formula & system & functional & remark & result \\
\hline
HfO$_2$:Mg (Pca2₁, 3.12% cation-site substitution, 1.56% of O sites vacant for charge balance) & coherently strained (111) film, -3% biaxial, disorder represented by one Hf$_{31}$MgO$_{63}$ quasirandom cell, single ferroelectric domain, 1-axis long, 3-axis parallel to the fluorite-referenced polarization & DFT (r2SCAN) & not checked against measurements & 33 component of the piezoelectric stress tensor e -1.69 C m⁻²; 31 component of the piezoelectric stress tensor e -1.14 C m⁻²; 32 component of the piezoelectric stress tensor e -1.54 C m⁻²; 15 component of the piezoelectric stress tensor e -0.16 C m⁻²; 24 component of the piezoelectric stress tensor e 0.71 C m⁻² \\
ZrO$_2$:Fe (Pca2₁, 12.5% cation-site substitution, 3.12% of O sites vacant for charge balance) & 0 GPa, Zr$_{28}$Fe$_4$O$_{62}$ quasirandom supercell, single configuration, single domain, 1-axis on the long axis, 3-axis on the polarization vector as defined from cubic fluorite & DFT-LDA & not checked against measurements; the gap is narrow, which makes responses unsure & 33 component of the piezoelectric stress tensor e -1.86 C m⁻²; 31 component of the piezoelectric stress tensor e -1.13 C m⁻²; 32 component of the piezoelectric stress tensor e -2.33 C m⁻²; 15 component of the piezoelectric stress tensor e -0.06 C m⁻²; 24 component of the piezoelectric stress tensor e 0.85 C m⁻² \\
Ce-alloyed polar Pca2₁ Hf$_{0.5}$Zr$_{0.5}$O$_2$ with Ce on 12.5% of cation sites & coherently strained (111) film, +2% biaxial, disorder represented by one Hf$_{14}$Zr$_{14}$Ce$_4$O$_{64}$ quasirandom cell, single ferroelectric domain, 1-axis long, 3-axis parallel to the fluorite-referenced polarization & r2SCAN+rVV10 & not checked against measurements & 33 component of the piezoelectric stress tensor e -1.53 C m⁻²; 31 component of the piezoelectric stress tensor e -2.36 C m⁻²; 32 component of the piezoelectric stress tensor e -1.73 C m⁻²; 15 component of the piezoelectric stress tensor e -0.35 C m⁻²; 24 component of the piezoelectric stress tensor e 0.65 C m⁻² \\
Gd- and Ta-codoped o-HfO$_2$ (Pca2₁), Gd at 6.25% and Ta at 6.25% of the cation sublattice & 0 GPa, Hf$_{28}$Gd$_2$Ta$_2$O$_{64}$ quasirandom supercell, single configuration, single domain, 1-axis on the long axis, 3-axis on the polarization vector as defined from cubic fluorite & DFT (r2SCAN) & not checked against measurements & 33 component of the piezoelectric stress tensor e -1.36 C m⁻²; 31 component of the piezoelectric stress tensor e -1.97 C m⁻²; 32 component of the piezoelectric stress tensor e -1.50 C m⁻²; 15 component of the piezoelectric stress tensor e -0.30 C m⁻²; 24 component of the piezoelectric stress tensor e 0.67 C m⁻² \\
Ge-alloyed polar Pca2₁ Hf$_{0.5}$Zr$_{0.5}$O$_2$ with Ge on 6.25% of cation sites & coherently strained (001) film, +1% biaxial, disorder represented by one Hf$_{15}$Zr$_{15}$Ge$_2$O$_{64}$ quasirandom cell, single ferroelectric domain, 1-axis long, 3-axis parallel to the fluorite-referenced polarization & DFT-LDA & not checked against measurements & 33 component of the piezoelectric stress tensor e -2.00 C m⁻²; 31 component of the piezoelectric stress tensor e -2.33 C m⁻²; 32 component of the piezoelectric stress tensor e -1.80 C m⁻²; 15 component of the piezoelectric stress tensor e -0.44 C m⁻²; 24 component of the piezoelectric stress tensor e 0.79 C m⁻² \\
wurtzite AlN co-doped with Mg (16.7% of cation sites) and Zr (16.7% of cation sites) & film orientation (0001), 0% biaxial strain, single quasi-random Al$_{32}$Mg$_8$Zr$_8$N$_{48}$ supercell, mono-domain & r2SCAN+rVV10 & not checked against measurements & 33 component of the piezoelectric stress tensor e 2.37 C m⁻²; 31 component of the piezoelectric stress tensor e -0.70 C m⁻²; 15 component of the piezoelectric stress tensor e -0.31 C m⁻²; piezoelectric modulus e$_{31}$,f of a laterally clamped film -1.93 C m⁻² \\
wurtzite Al0.75Sc0.25N with B on 2.08% of the cation sites & stress-free, one quasi-random Al35Sc12BN48 cell, single domain & DFT (r2SCAN) & not checked against measurements & 33 component of the piezoelectric stress tensor e 2.19 C m⁻²; 31 component of the piezoelectric stress tensor e -0.68 C m⁻²; 15 component of the piezoelectric stress tensor e -0.21 C m⁻²; piezoelectric modulus e$_{31}$,f of a laterally clamped film -1.80 C m⁻² \\
B-substituted wurtzite AlN (8.33% cation-site substitution) & film orientation (0001), -1% biaxial strain, single quasi-random Al$_{44}$B$_4$N$_{48}$ supercell, mono-domain & DFT (PBEsol) & not checked against measurements & 33 component of the piezoelectric stress tensor e 1.29 C m⁻²; 31 component of the piezoelectric stress tensor e -0.66 C m⁻²; 15 component of the piezoelectric stress tensor e -0.37 C m⁻²; piezoelectric modulus e$_{31}$,f of a laterally clamped film -1.03 C m⁻² \\
HfO$_2$:Mn (Pca2₁, 3.12% cation-site substitution, 1.56% of O sites vacant for charge balance) & 0 GPa, Hf$_{31}$MnO$_{63}$ quasirandom supercell, single configuration, single domain, 1-axis on the long axis, 3-axis on the polarization vector as defined from cubic fluorite & DFT (PBEsol) & not checked against measurements & 33 component of the piezoelectric stress tensor e -1.22 C m⁻²; 31 component of the piezoelectric stress tensor e -1.45 C m⁻²; 32 component of the piezoelectric stress tensor e -1.38 C m⁻²; 15 component of the piezoelectric stress tensor e -0.21 C m⁻²; 24 component of the piezoelectric stress tensor e 0.64 C m⁻² \\
polar orthorhombic (Pca21) HfO2 with Y on 6.25% of the cation sites and compensating vacancies on 1.56% of the O sites, with the dopants filling adjacent cation planes in turn, normal to the polar phase's c axis & stress-free, Hf30Y2O63 cell, single domain, axis 1 the long one and 3 along the polarization as counted from fluorite & DFT-LDA & not checked against measurements & 33 component of the piezoelectric stress tensor e -1.45 C m⁻²; 31 component of the piezoelectric stress tensor e -1.06 C m⁻²; 32 component of the piezoelectric stress tensor e -1.40 C m⁻²; 15 component of the piezoelectric stress tensor e -0.09 C m⁻²; 24 component of the piezoelectric stress tensor e 0.69 C m⁻² \\
La,Ge-codoped polar orthorhombic (Pca2_1) ZrO$_2$ with La on 12.5% and Ge on 6.25% of the cation sites and compensating vacancies on 3.12% of the O sites & 0 GPa, Zr$_{26}$La$_4$Ge$_2$O$_{62}$ quasirandom supercell, single configuration, single domain, 1-axis on the long axis, 3-axis on the polarization vector as defined from cubic fluorite & DFT (PBEsol) & not checked against measurements; the polar phase is strongly distorted; a more distorted form of the stress-free polar phase is lower & 33 component of the piezoelectric stress tensor e -0.79 C m⁻²; 31 component of the piezoelectric stress tensor e -1.11 C m⁻²; 32 component of the piezoelectric stress tensor e -0.89 C m⁻²; 15 component of the piezoelectric stress tensor e 0.03 C m⁻²; 24 component of the piezoelectric stress tensor e 0.97 C m⁻² \\
w-AlN with 8.33% La on the cation sublattice, ordered as complete columns parallel to c & no applied stress or strain, Al$_{44}$La$_4$N$_{48}$ cell, mono-domain & DFT-LDA & not checked against measurements & 33 component of the piezoelectric stress tensor e 1.18 C m⁻²; 31 component of the piezoelectric stress tensor e -0.57 C m⁻²; 15 component of the piezoelectric stress tensor e -0.55 C m⁻²; piezoelectric modulus e$_{31}$,f of a laterally clamped film -0.89 C m⁻² \\